First-principles data

Calculations on an In atom (with a share of the trapped electrons; neighbours O at 2.06, 2.15 and 2.63 Å; nearest metal In at 2.83 Å; 3.51 Å from the defect) at an O vacancy holding one H (charge -1; as H on metal; the missing O was bonded to 2 In, 1 Ga and 1 Zn; nearest metals Ga at 1.8 Å, Zn at 1.9 Å, In at 2.3 Å, In at 3.5 Å and In at 3.6 Å) in a-InGaZnO₄ cooled at a rate of 270 × 10¹² K/s with HSE06 on r²SCAN geometries (remark: such values missed their lab check, which had only other elements; a learned potential made the glass; metals trap two of the electrons, and in HSE06 such forms are almost never as stable as charge +1; includes a lasting rearrangement of the glass) yield a ¹¹⁵In quadrupolar coupling constant C_Q of 455 MHz and an asymmetry parameter of the nuclear quadrupole interaction of 0.74.
With transition-state theory on r²SCAN+rVV10, we obtain for the reaction Si-O + H2 → Si-H + H-O of one molecule with one Si-O bond in organosilicate glass (SiCOH) with two methyl groups to three Si (modelled as Si27C18O45H54) (at one 1.63 Å bond picked for a low product, with the attacked Si bonded to 3 O and 1 C, and the leaving O to 2 Si at an angle of 140° to the bond) (remark: not checked against measurements; the glass is a bond-switching model; no tunnelling or back reaction) a decadic logarithm of the kinetic prefactor in s⁻¹ with the zero-point vibrational term at 25 °C of 9.3, a decadic logarithm of the rate coefficient in s⁻¹ for a molecule in the site neighbouring the bond at 400 °C of -9.9, a log10 per-bond rate (s⁻¹, equilibrated with 1 bar of gas, 400 °C) of -12.2, a decadic logarithm of the kinetic prefactor in s⁻¹ with the zero-point vibrational term at 400 °C of 9.2, a decadic logarithm of the rate coefficient in s⁻¹ for a molecule in the site neighbouring the bond at 900 °C of -1.9 and a log10 per-bond rate (s⁻¹, equilibrated with 1 bar of gas, 900 °C) of -4.2.
With DFT-PBEsol, we obtain for monoclinic HfO₂ (hafnium(IV) oxide) in P2₁/c (baddeleyite form, lattice parameters a < b < c, monoclinic angle β = 100°, under (110)[001̄] shear stress only) a Cauchy shear stress τ under 12.2% shear deformation of 8.26 GPa, a Cauchy shear stress τ under 12.7% shear deformation of 8.01 GPa and a Cauchy shear stress τ under 13.1% shear deformation of 7.32 GPa.
Calculations on Cu on a lattice site (Cu_Si) in diamond cubic elemental silicon in Fd3̄m (charge 0, spin 1/2, about Cs symmetry, nucleus: Cu with 4 Si at 2.28 to 2.37 Å, part of the defect, 2.37 Å from the atom with the most spin) with DD-PBE0 on HSE06 geometries (remark: not the lowest state that a search found; not HSE06's ground state; may be spin-contaminated; sensitive to the k-mesh) yield an integrated spin magnetization in the atom's Voronoi volume of 0.161 electrons.
With rev-vdW-DF2, we obtain for the surface reaction HCOOH_ads → HCOO_ads + H_ads on Mo(110) with 10.7 × 10¹⁴ cm⁻² of preadsorbed O (lateral cell area: 1.12 nm²) (remark: not checked against measurements; the layer rearranges into a lower form than its reference; the layer has a lower arrangement that the search missed) an energy of reaction with all species adsorbed separately of -1.10 eV.
With r²SCAN with HSE06 band edges, we obtain for interstitial Ru in wurtzite GaN in P63mc (remark: a lower state may be missing; less sure for a partly filled d or f shell; a charge may not be stable; an unsure finite-size correction; the host's gap may be too narrow) an ε(+3/+2) − E_v of 0.15 eV and an E_c − ε(+3/+2) of 3.06 eV.
With HSE06 ΔSCF on r²SCAN geometries, we obtain for an O atom (of a hydroxyl; neighbours Zn at 1.94 Å (which has 4 O), Zn at 2.22 Å (5 O), In at 2.26 Å (6 O); H at 0.991 Å; 0.99 Å from the defect) at interstitial H (charge +1; as a hydroxyl; nearest metals Zn at 2.2 Å, Zn at 2.3 Å, Zn at 2.4 Å, In at 2.8 Å and In at 2.9 Å) in amorphous InGaZnO_x (In/Ga/Zn molar ratio 5/1/6) (remark: a learned potential made the glass; without the cell's charged background, about 0.2 eV higher per unit of positive charge) an O 1s core-level binding energy shift relative to the O average in the defect-free film of 1.34 eV.
With optB88-vdW//rev-vdW-DF2, we obtain for BHCl2 adsorbed on Ni(111) (remark: the same calculation in rev-vdW-DF2 missed its lab check) a ΔE_ads (negative for stable adsorption) of -1.43 eV and an energy of formation from HCl(g), BH₃(g) and H₂(g) of -3.21 eV.
With r²SCAN+rVV10, we obtain for a freestanding (001)-oriented monoclinic HfO₂ (P21/c) thin film with a thickness of 6 cation layers (2×1 cell, bare, doped with 2 Y for Hf and 1 O vacancy per 53 Å² cell, dopants in the middle layers) (remark: not checked against measurements; the doped film is only metastable) a dopant solution energy (bixbyite Y₂O₃ consumed, monoclinic HfO₂ formed) of 0.852 eV per Y and an absolute value of the change in the vacuum potential jump on dopant incorporation of 0.15 eV.
With RPBE//r²SCAN+rVV10, we obtain for the removal of one surface atom as CuF2(g) on initially bare Cu(110), after adsorbing 16.7 F per nm² (0.72 nm² cell) (remark: not checked against measurements; a rebuilt layer, which a real surface needn't reach; an upper bound) a removal energy at the easiest site found, with any ligands taken from the surface of 1.63 eV.
With harmonic transition-state theory on r²SCAN+rVV10//rev-vdW-DF2, we obtain for Hf(NH₂)Cl₂* dissociation into HfCl₂* and NH₂* on the Hf/N-terminated HfN(100) surface (remark: the same calculation in rev-vdW-DF2 missed its lab check on barriers; the program warned about an electronic state) a log10 k_b (s⁻¹ per site, unit coverages) at 300 °C of 8.4.
With PBEsol ΔSCF on r²SCAN+rVV10 geometries, we obtain for a surface Si atom (bonded to 3 O, and to N of the adsorbate; 1.4 Å below the adsorbate-free surface's top heavy atom) beside the adsorbed product of the step OH* + aniline → NHPh* + H2O on (101) face of alpha-cristobalite SiO₂ carrying 4.9 hydroxyls per square nanometre as single silanols (adsorbed at an areal density of 0.61/nm²) (remark: its lab check passed, but had no case like this; the product may have lower forms) a BE(Si 2p3/2) relative to E_vac of the surface prior to adsorption (single-line experimental calibration) of 108.04 eV and a Si 2p3/2 chemical shift referenced to the substrate's own Si 2p3/2 line of -0.36 eV.